DFT results

| Crystal | System | Method | Remark | Result |
|---|---|---|---|---|
| reaction Ta(N(CH3)2)2* → Ta(N(CH3)2)* + N(CH3)2* on Al-terminated Al3Ta(110) | - | r2SCAN+rVV10//rev-vdW-DF2 | this method puts whole depositions too far uphill | reaction energy with each species adsorbed separately 0.34 eV |
| CH3C(CH)CH* → CH3C(C)CH* + H* on Al/Sc-terminated Al3Sc(111) | - | optB88-vdW//rev-vdW-DF2 | not checked against measurements | reaction energy with each species adsorbed separately 0.45 eV |
| reaction Al(CH3)2Cl2* + Ir(CO)3* → Ir(CH3)(CO)3* + Al(CH3)Cl2* on the Al/Ir-terminated IrAl(110) surface | - | r2SCAN+rVV10//rev-vdW-DF2 | this method puts whole depositions too far uphill | reaction energy with each species adsorbed separately -0.61 eV |
| *SiCl2 → *SiCl + *Cl on Rh(111) predosed with silicon to 15.9 atoms nm⁻² | lateral cell area: 1.01 nm² | optB88-vdW//rev-vdW-DF2 | not checked against measurements | reaction energy with each species adsorbed separately 0.22 eV |
| cyclo[C(C(CH)(CH3))CCHC(CH3)(O)CHCH]* + O* → cyclo[C(C(C)(CH3))CCHC(CH3)(O)CHCH]* + OH* on Ru(10-11) | - | optB88-vdW//rev-vdW-DF2 | not checked against measurements | reaction energy with each species adsorbed separately 0.43 eV |
| glassy MgSiO3 | reaction Si-O + H2O → Si-OH + H-O of one molecule with one Si-O bond, one reaction site chosen for a low transition state: 1.55 Å bond, attacked Si 4-fold coordinated by O, leaving O linked to 1 Si and 1 Mg at 151° from the bond | rev-vdW-DF2 on r2SCAN+rVV10 geometries | the same calculation in r2SCAN+rVV10 missed its lab check on reaction energies; a learned potential made the glass; other bonds change too; the search is unsure in glasses with a metal; the attacked bond doesn't fully break | reaction energy ΔE referenced to the isolated molecule and the bare glass, negative if favorable -0.24 eV |
| CH3NC(CH3)NCH2* dissociation into CH3CNCH2* and CH3N* on the Ni/Si-terminated NiSi(111) surface | - | optB88-vdW//rev-vdW-DF2 | not checked against measurements | reaction energy with each species adsorbed separately -0.26 eV |
| reaction CN* → C* + N* on Si-terminated tetragonal MoSi2(112) | - | optB88-vdW//rev-vdW-DF2 | not checked against measurements; the surface itself rearranges | reaction energy with each species adsorbed separately -0.15 eV |
| otherwise clean Ge(001)-(2×1) with a Si top layer | reaction Cl* + H* → HCl(g) (recombinative desorption) at the two atoms of one dimer (Si-Cl and Si-H), lateral cell area of 2.56 nm² | r2SCAN+rVV10 | not checked against measurements | ΔE to the non-interacting products (reaction energy) 2.95 eV; pre-desorption reaction energy (to adsorbed products) 2.79 eV; energy needed to release the adsorbed product into the gas phase 0.17 eV |
| surface step Ti(CH3)Cl3* + H* → Ti(CH3)Cl2* + HCl* on γ-TiAl(110) terminated by Al | - | rev-vdW-DF2 | this method puts whole depositions too far uphill | reaction energy with each species adsorbed separately 2.13 eV |
| reaction Si(CH3)(OC(CH3)(CHC(CH3)(O)))* → acac* + SiCH3* on Ir(111) | acac: acetylacetonate | optB88-vdW//rev-vdW-DF2 | not checked against measurements | reaction energy with each species adsorbed separately 0.28 eV |
| a-SiOC (9 at.% C, H-free, Si42C10O64 supercell) | reaction Si-C + HF → Si-F + H-C of one molecule with one Si-C bond, lowest of all such bonds tested | r2SCAN on r2SCAN+rVV10 geometries | the same calculation in r2SCAN+rVV10 missed its lab check on reaction energies; the glass is a bond-switching model | reaction energy ΔE referenced to the isolated molecule and the bare glass, negative if favorable -2.48 eV |
| SiBrI2* → SiI2* + Br* on the Si-terminated TaSi2(10-12) surface | - | RPBE//rev-vdW-DF2 | not checked against measurements | reaction energy with each species adsorbed separately -0.22 eV |
| the reaction CH3OH* → CH3* + OH* on Al-terminated Al3Ti(110) | - | optB88-vdW//rev-vdW-DF2 | not checked against measurements | reaction energy with each species adsorbed separately -1.34 eV |
| the reaction CHCHCHCHCHC* → CHCCHCHCHC* + H* on Ru/Si-terminated CsCl-type RuSi(110) | - | optB88-vdW//rev-vdW-DF2 | not checked against measurements | reaction energy with each species adsorbed separately 0.09 eV |
| the reaction CH3NCH2* → CH2NCH2* + H* on Ni-terminated δ-Ni2Si(100) (axes b < a < c) | - | r2SCAN+rVV10//rev-vdW-DF2 | not checked against measurements | reaction energy with each species adsorbed separately 0.32 eV |
| bare TiN(100) slab | reaction [C5H4N]* + Mo(PhEt)2 → [C5H4N]Mo(PhEt)* + PhEt (Mo(PhEt)2 = bis(ethylbenzene)molybdenum) at a full inhibitor layer of pyridine (bound by pyridine → C5H4N* + ½ H2; 4.5 per nm²), less one molecule per cell,, slab cell with a surface area of 1.78 nm² | optB88-vdW//r2SCAN+rVV10 | not checked against measurements; a spectator ligand has slipped on or left its metal; a structure isn't fully relaxed | E(adsorbed products) − E(separated reactants) 0.56 eV; energy of the separated products relative to the separated reactants 1.38 eV |
| W(110) (clean surface) | reaction MoCp2H2 → C10H11Mo* + H* (by C-H scission; MoCp2H2 = bis(cyclopentadienyl)dihydridomolybdenum) at a full inhibitor layer of (dimethylamino)trimethylsilane (bound by SiMe3(NMe2) → SiC5H14N* + ½ H2; 2.0 per nm²), slab cell with a surface area of 1.48 nm² | optB88-vdW//r2SCAN+rVV10 | not checked against measurements; other bonds change too; the inhibitors move aside, over an unknown barrier | E(adsorbed products) − E(separated reactants) -2.65 eV |
| non-crystalline Al2O3 with 7.2 surface OH groups per square nanometer | reaction O-H* + Hf(NMe2)4 → O-Hf(NMe2)3* + HNMe2 (Hf(NMe2)4 = tetrakis(dimethylamido)hafnium) at a full inhibitor layer of bis(dimethylamino)dimethylsilane (bound by SiMe2(NMe2)2 + H* → SiC4H12N* + C2H7N; 1.8 per nm²), slab cell with a surface area of 1.11 nm² | optB88-vdW//r2SCAN+rVV10 | not checked against measurements; one patch of a glass that a learned potential made; the slab has a lower form | E(adsorbed products) − E(separated reactants) -1.30 eV; energy of the separated products relative to the separated reactants -0.92 eV |
| a-WO3 with 4.1 OH/nm² (W native oxide model) | reaction [C4H9S]* + MoO2Cl2 → Cl* + [C4H9S]MoO2Cl at a full inhibitor layer of butanethiol (bound by BuSH + OH* → C4H9S* + H2O; 4.1 per nm²), less one molecule per cell,, slab cell with a surface area of 1.46 nm² | r2SCAN+rVV10 | not checked against measurements; one patch of a glass that a learned potential made; other bonds change too; the separated products may be too high | energy of the separated products relative to the separated reactants 0.22 eV |
| amorphous SiO2 dried to 1.4 free OH per nm², with strained Si atoms exposed | reaction [C6H6N]* + Ru(tmm)(CO)3 → [C6H6N]Ru(tmm)(CO)2* + CO (Ru(tmm)(CO)3 = tricarbonyl(trimethylenemethane)ruthenium) at a full inhibitor layer of aniline (bound by aniline → C6H6N* + H*; 1.4 per nm²), less one molecule per cell,, slab cell with a surface area of 1.45 nm² | r2SCAN+rVV10 | not checked against measurements; one patch of a glass that a learned potential made; the separated products may be too high; the slab has a lower form | energy of the separated products relative to the separated reactants 1.49 eV |
| SiH2CH3* → CH3* + SiH2* reaction on silicon-terminated IrSi(011) (axes b < a < c) | - | optB88-vdW//rev-vdW-DF2 | not checked against measurements | reaction energy with each species adsorbed separately -0.27 eV |
| Pt(111) (clean surface) | reaction MoO2Cl2 → MoO2Cl* + Cl* at a full inhibitor layer of 3-hexyne (bound by hexyne → C6H9* + ½ H2; 3.0 per nm²), less one molecule per cell,, slab cell with a surface area of 1.67 nm² | r2SCAN+rVV10 | not checked against measurements | E(adsorbed products) − E(separated reactants) -1.60 eV |
| surface reaction MoBr* + H* = Mo* + HBr* on the (321) facet of Mo | - | optB88-vdW//rev-vdW-DF2 | this method puts whole depositions too far uphill | reaction energy with each species adsorbed separately 2.73 eV |
| silicon (100) surface, 2×1 dimer reconstruction, with one hydrogen atom on each dimer atom | reaction Ru(tmm)(CO)3 → Ru(tmm)(CO)2* + CO (Ru(tmm)(CO)3 = tricarbonyl(trimethylenemethane)ruthenium), slab cell with a surface area of 1.18 nm² | ωB97M-V//r2SCAN+rVV10 | not checked against measurements | E(adsorbed products) − E(separated reactants) 0.03 eV; energy of the separated products relative to the separated reactants 0.26 eV; energy cost of desorbing the volatile by-product 0.23 eV |
| amorphous Si3N4 with 4.3 NH2 and 4.3 NH per nm² | reaction Ru(dmbd)(CO)3 → RuC9H10O3(NH2)* (in which the surface's Si-N bond parts, with what it took from the surface in brackets; Ru(dmbd)(CO)3 = tricarbonyl(2,3-dimethylbutadiene)ruthenium) at a full inhibitor layer of acetic acid (bound by AcOH + NH2* → C2H3O2* + NH3; 4.3 per nm²), less one molecule per cell,, 1.16 nm² cell | ωB97M-V//r2SCAN+rVV10 | not checked against measurements; its edge-sharing tetrahedra may be unusually reactive; one patch of a glass that a learned potential made; the slab has a lower form | E(adsorbed products) − E(separated reactants) -0.56 eV |
| amorphous Si2N2O terminated with 1.7 NH2, 3.4 OH and 3.4 NH groups per nm² | etch step (*NH)2(*O)Si(OH) + HF(g) + H2O(g) → (*NH)(*O)SiF(OH) + *NH2 + H2O(g) (HF breaking the Si-N back bond, with H2O as the proton's relay), central Si with r(Si–O) = 1.62, 1.66 Å and r(Si–N) = 1.70, 1.73 Å before reaction, scissile bond 1.73 Å, A_cell = 1.18 nm² | HSE06-D3(BJ)//r2SCAN+rVV10 | not checked against measurements; its edge-sharing tetrahedra may be unusually reactive; one patch of a glass that a learned potential made; one site of one small amorphous model; the surface is metastable, as it has a lower form | energy of the separated products relative to the separated reactants -1.00 eV; ΔE (separated reactants → adsorbed products) -1.70 eV; energy required to desorb the volatile reaction product 0.70 eV |
| the reaction HCOOH* → HCO* + OH* on Cu(111) | - | optB88-vdW//rev-vdW-DF2 | not checked against measurements | reaction energy with each species adsorbed separately 0.84 eV |
| reaction Co(CH3NC(CH3)NCH2)(Me-amd)* → Co(Me-amd)* + CH3NC(CH3)NCH2* on Al/Co-terminated CoAl(110) | Me-amd: N,N'-dimethylacetamidinate | r2SCAN+rVV10//rev-vdW-DF2 | this method puts whole depositions too far uphill; the energy of spin polarization is rev-vdW-DF2's; the slab's lower magnetic state isn't used | reaction energy with each species adsorbed separately -0.18 eV |
| amorphous Si40C44H60 (SiC:H, [H] = 42 at.%) | reaction Si-H + HF → Si-F + H2 of one molecule with one Si-H bond, cleavage of one 1.5 Å bond chosen for a low-lying product, between an attacked Si bonded to 1 H and 3 C and a leaving H bonded to 1 Si | PBE0-D3(BJ) on r2SCAN+rVV10 geometries | the same calculation in r2SCAN+rVV10 missed its lab check on reaction energies; the glass is a bond-switching model | overall reaction energy from the separated molecule and glass to the reacted glass and gaseous by-product (negative if exothermic) -1.34 eV |
| the reaction SiH2Cl* → SiHCl* + H* on Si-terminated CoSi2(111) | - | rev-vdW-DF2 | not checked against measurements | reaction energy with each species adsorbed separately -0.31 eV |
| AlFI3* → AlFI2* + I* on Al/Rh-terminated RhAl(110) | - | r2SCAN+rVV10//rev-vdW-DF2 | this method puts whole depositions too far uphill; an adsorbate has partly split; a bond is so stretched that an adsorbate may be little more than its pieces | reaction energy with each species adsorbed separately -0.47 eV |